Q: What does r2SCAN give for TiWFe₄Al₂ [P4/mmm]?
A: The net magnetic moment μ is 0.00 μB per atom.

Q: What does r2SCAN give for NaWO₃ [R3̄c]?
A: The net magnetic moment μ is 0.00 μB per atom.

Task: estimate the r2SCAN result for Pt₃Al [I4/mmm].
Answer: net magnetic moment μ 0.00 μB per atom

Task: estimate the r2SCAN+rVV10 result for TeO₂ [C2/c].
Answer: net magnetic moment μ 0.00 μB per atom

Q: What does r2SCAN+rVV10 give for Ta₂Si [I4/mcm]?
A: The net magnetic moment μ is 0.00 μB per atom.

Task: estimate the LDA result for Pt3Hg2Zn2 [C2/m].
Answer: net magnetic moment μ 0.00 μB per atom

Q: What does r2SCAN give for CoSi₄ [I4₁/amd]?
A: The net magnetic moment μ is 0.00 μB per atom.

Task: estimate the r2SCAN result for La₃CuSnS₇ [P6₃].
Answer: net magnetic moment μ 0.00 μB per atom

Q: What does r2SCAN give for NaTa₂N₃ [P3̄m1]?
A: The net magnetic moment μ is 0.00 μB per atom.

Q: What does r2SCAN give for Ta2Co3Ge [P63/mmc]?
A: The net magnetic moment μ is 0.00 μB per atom.

Q: What does r2SCAN give for Sc3HfC2 [P-3m1] (remark: the magnetic order is undecided)?
A: The net magnetic moment μ is 0.17 μB per atom.

Q: What does r2SCAN give for Mg₂RuF₆ [P4₂/mnm]?
A: The net magnetic moment μ is 0.00 μB per atom.

Task: estimate the r2SCAN result for HgIn₂GeN₄ [I4̄2m].
Answer: net magnetic moment μ 0.00 μB per atom

Q: What does r2SCAN+rVV10 give for Nb₅Pb₂Te₂ [Cmmm]?
A: The net magnetic moment μ is 0.00 μB per atom.

Task: estimate the r2SCAN result for KBeP [P63/mmc].
Answer: net magnetic moment μ 0.00 μB per atom

Q: What does r2SCAN give for BeGeSi₂₉N₄₀ [Pm]?
A: The net magnetic moment μ is 0.00 μB per atom.

Q: What does LDA give for Li₄Sn [I4/m]?
A: The net magnetic moment μ is 0.00 μB per atom.

Q: What does r2SCAN give for Cu₅Sb₄Te₅ [R3m]?
A: The net magnetic moment μ is 0.00 μB per atom.

Q: What does r2SCAN+rVV10 give for AlTe [C2/m]?
A: The net magnetic moment μ is 0.00 μB per atom.

Task: estimate the r2SCAN+rVV10 result for Cs₂Sc₄O₇ [C2/m].
Answer: net magnetic moment μ 0.00 μB per atom

Q: What does r2SCAN give for Ta₂Te₂O₁₁ [C2/c]?
A: The net magnetic moment μ is 0.00 μB per atom.

Task: estimate the r2SCAN result for GaSiAs [Imm2].
Answer: net magnetic moment μ 0.00 μB per atom

Task: estimate the r2SCAN result for Pb₂GeO₄ [P4₂/mbc].
Answer: net magnetic moment μ 0.00 μB per atom

Task: estimate the r2SCAN result for TlCuZn₆Be₆S₁₄ [R3].
Answer: net magnetic moment μ 0.00 μB per atom

Q: What does r2SCAN give for Y₂NiRhAs₂ [Pmmn]?
A: The net magnetic moment μ is 0.00 μB per atom.

Task: estimate the r2SCAN result for Ba₉In₃O₂ [P3̄m1] (remark: the magnetic order is undecided).
Answer: net magnetic moment μ 0.16 μB per atom

Task: estimate the r2SCAN result for Ba₂Zr₂Al₇Te [P3̄m1].
Answer: net magnetic moment μ 0.00 μB per atom

Task: estimate the rev-vdW-DF2 result for Rb₂LiCuSeS [Pmm2].
Answer: net magnetic moment μ 0.00 μB per atom

Task: estimate the r2SCAN+U result for Sr2Ca3V3O13 [P-1].
Answer: net magnetic moment μ 0.00 μB per atom

Task: estimate the HSE06+D3 result for RbMo₂O₄F₅ [Imm2].
Answer: net magnetic moment μ 0.00 μB per atom

Task: estimate the r2SCAN result for Ti15Sn4TcO40 [P-1].
Answer: net magnetic moment μ 0.00 μB per atom

Task: estimate the r2SCAN result for GaP.
Answer: net magnetic moment μ 0.00 μB per atom